Computed values

thermal ALD growth of Rh on Rh(111) from alternating pulses of [Rh(Me-amd)(CO)2] and H2O, doses: 10 Pa for 2 s then 100 Pa for 10 s, with 5 s purges, Me-amd: N,N'-dimethylacetamidinate / a mean-field microkinetic model on optB88-vdW//rev-vdW-DF2 (worse than guessing on published processes) (remark: this model missed its lab check; the model has no sink for the precursor's carbon, so any that stays limits growth; no growth of Rh, with solid C favoured; that may be false, as this functional puts deposition too far uphill) / net growth per cycle of rhodium at a deposition temperature of 100 °C: 0.00 atoms/nm² / net growth per cycle of rhodium at a deposition temperature of 200 °C: 0.039 atoms/nm²